Crystal; Space group; Functional; Result
SrPd3Si; Imma; r2SCAN meta-GGA; "closest Pd–Si contact distance 2.40 Å; closest Sr–Pd contact distance 3.09 Å"
C₁₁H₁₁Br₂NO₅; P1̄, no. 2; r2SCAN+rVV10; closest C–Br contact distance 1.87 Å
Hf₄MnIn₃; P4/mmm, no. 123; r2SCAN meta-GGA; "closest Hf–Mn contact distance 2.88 Å; closest Hf–Hf contact distance 3.09 Å; closest In–In contact distance 3.09 Å"
PdAu₅; Cmmm, no. 65; r2SCAN meta-GGA; "closest Au–Au contact distance 2.86 Å; closest Pd–Au contact distance 2.86 Å"
CaCuPdF₆; P4₂nm, no. 102; r2SCAN+U; "closest Cu–F contact distance 1.93 Å; closest Pd–F contact distance 2.13 Å; closest Ca–F contact distance 2.20 Å"
Mg3Ag2Zn; Cmmm; r2SCAN meta-GGA; "closest Mg–Zn contact distance 2.84 Å; closest Mg–Ag contact distance 2.85 Å"
Y₆PtO₁₂; R3̄, no. 148; r2SCAN meta-GGA; "closest Pt–O contact distance 1.97 Å; closest Y–O contact distance 2.19 Å"
RbFeTaSe₃; P2₁/m, no. 11; r2SCAN meta-GGA; "closest Fe–Se contact distance 2.42 Å; closest Ta–Se contact distance 2.56 Å; closest Rb–Se contact distance 3.36 Å"
Hg₂BrF; Cm, no. 8; r2SCAN+rVV10; "closest Hg–F contact distance 2.15 Å; closest Hg–Hg contact distance 2.56 Å; closest Hg–Br contact distance 2.59 Å"
Na₃BaSi₃; P6₃/m, no. 176; r2SCAN meta-GGA; "closest Si–Si contact distance 2.39 Å; closest Na–Si contact distance 3.09 Å; closest Ba–Si contact distance 3.42 Å"
MnHfTaO6; P42nm; r2SCAN+U; "closest Ta–O contact distance 1.92 Å; closest Mn–O contact distance 1.97 Å; closest Hf–O contact distance 2.06 Å"
Ba₃NiAu; C2/m, no. 12; r2SCAN+rVV10; "closest Ni–Ni contact distance 2.26 Å; closest Ba–Ni contact distance 2.96 Å; closest Au–Au contact distance 3.27 Å; closest Ba–Au contact distance 3.30 Å"
V₁₄Cr; P4₂/mnm, no. 136; r2SCAN meta-GGA; "closest V–V contact distance 2.37 Å; closest V–Cr contact distance 2.46 Å"
Ba₅Ca₂; I4/mmm, no. 139; r2SCAN meta-GGA; "closest Ca–Ca contact distance 3.96 Å; closest Ba–Ca contact distance 4.14 Å; closest Ba–Ba contact distance 4.38 Å"
Pd₂ZnIn₂; Immm, no. 71; r2SCAN meta-GGA; "closest Pd–Zn contact distance 2.51 Å; closest Pd–In contact distance 2.80 Å"
Hf₆Rh₅Ir; Immm, no. 71; r2SCAN meta-GGA; "closest Hf–Rh contact distance 2.72 Å; closest Hf–Ir contact distance 2.80 Å"
NaAg2RhCl8; P-1; r2SCAN+rVV10; "closest Rh–Cl contact distance 2.34 Å; closest Ag–Cl contact distance 2.41 Å; closest Na–Cl contact distance 2.73 Å"
MoRh₆Sn; P4/mmm, no. 123; r2SCAN meta-GGA; "closest Mo–Rh contact distance 2.67 Å; closest Rh–Rh contact distance 2.67 Å; closest Rh–Sn contact distance 2.74 Å"
AlSn4; P2/c; r2SCAN meta-GGA; closest Al–Sn contact distance 2.87 Å
Rb₂CuAuS₂; C2/m, no. 12; r2SCAN+rVV10; "closest Cu–S contact distance 2.15 Å; closest Au–S contact distance 2.34 Å; closest Rb–S contact distance 3.29 Å"
GdZn₃; Cmcm, no. 63; r2SCAN meta-GGA; "closest Zn–Zn contact distance 2.50 Å; closest Gd–Zn contact distance 3.01 Å"
Hf₄PtAl; I422, no. 97; r2SCAN meta-GGA; "closest Pt–Al contact distance 2.63 Å; closest Hf–Pt contact distance 2.86 Å"
Na₂ZrGeO₅; P2₁/c, no. 14; r2SCAN meta-GGA; "closest Ge–O contact distance 1.74 Å; closest Zr–O contact distance 2.01 Å; closest Na–O contact distance 2.34 Å"
Ca₃Cu; P4/mmm, no. 123; r2SCAN meta-GGA; "closest Ca–Cu contact distance 3.09 Å; closest Ca–Ca contact distance 3.41 Å"
KLa9Si6O26; P3; r2SCAN meta-GGA; "closest Si–O contact distance 1.60 Å; closest La–O contact distance 2.31 Å; closest K–O contact distance 2.65 Å"
RbScW₂O₈ (rubidium scandium double tungstate); P3̄m1, no. 164; r2SCAN meta-GGA; "closest W–O contact distance 1.74 Å; closest Sc–O contact distance 2.09 Å; closest Rb–O contact distance 3.02 Å"
TlHBr; Immm, no. 71; r2SCAN+rVV10; "closest H–H contact distance 0.75 Å; closest Tl–Br contact distance 3.07 Å"
NbCo4Ru; F-43m; r2SCAN meta-GGA; "closest Co–Co contact distance 2.36 Å; closest Co–Ru contact distance 2.76 Å; closest Nb–Co contact distance 2.76 Å"
HfNi₄Ga₃; P4/mmm, no. 123; r2SCAN meta-GGA; "closest Ni–Ga contact distance 2.50 Å; closest Hf–Ni contact distance 2.62 Å"
Sr₄RhAg₂; C2/m, no. 12; r2SCAN meta-GGA; "closest Ag–Ag contact distance 2.89 Å; closest Sr–Rh contact distance 2.92 Å"
ZnMnSnO4; Imma; r2SCAN+U; "closest Zn–O contact distance 1.98 Å; closest Sn–O contact distance 2.04 Å; closest Mn–O contact distance 2.15 Å"
Rh₂Bi₃; R3̄c, no. 167; r2SCAN meta-GGA; closest Rh–Bi contact distance 2.70 Å